Simulation summary

Ba2GaNbO6 (space group Fm-3m) was studied in MACE-MPA-0+D3(BJ) (machine-learned potential), where its shear modulus (Hill average) equals 83.34 GPa, its Young's modulus (Hill average) equals 211.3 GPa, its Poisson's ratio (Hill average) equals 0.268, its longitudinal speed of sound in a polycrystal equals 6.290 km/s, its transverse speed of sound in a polycrystal equals 3.543 km/s and its elastic Debye temperature equals 494.8 K. Cu2MgSe4Ti (space group I-4) was studied in HSEsol, where its calculated smallest direct gap equals 2.247 eV. Within LDA, Cd5PbSe4Te2 (space group P3m1) (remark: doubtful: it includes the strain energy of another functional's geometry) is found to have an energy of formation of -0.36 eV per atom. Ba2CuO6W (space group I4/mmm) (biaxially strained by -1% in the (001) plane) was studied in r2SCAN, where its net moment equals 0.10 μB per atom. Within r2SCAN+rVV10, HfPtSe2Te2 (space group P-3m1) is found to have a lattice constant a of 3.824 Å, a lattice constant c of 12.10 Å, a density of 8.528 g/cm³ and a mean distance to the nearest neighbour of 2.697 Å. Within HSE06, Be3Cd3S2Se4 (space group P3m1) is found to have a mean electron mass of 0.22 electron masses. Within LDA (VWN), AlCu2Ni3 (space group C2/m) is found to have a calculated band gap of 0.00 eV. C4H6 (space group C2/m) was studied in OFR2, where its mean electron mass equals 0.69 electron masses. Within LDA, SeTe (space group C2/m) (biaxially strained by +2% in the (001) plane) (remark: doubtful: it relaxed to a cell whose proportions differ from the given one's by over 8%) is found to have an energy relative to the unstrained cell of 4.415 meV/atom and a mean in-plane stress, positive in tension of 1.109 GPa. Within r2SCAN, NiAs-type NbS (uniaxially strained by -3% along [1-100]) is found to have a mean transverse strain of 0.984 %. MoFe3 (space group Pmmn) was studied in PBEsol, where its net moment equals 0.23 μB per atom. Au3CuLa2Sn4 (space group P-4m2) was studied in r2SCAN, where its density of states within about 0.2 eV of the Fermi level equals 0.366 states/eV per atom.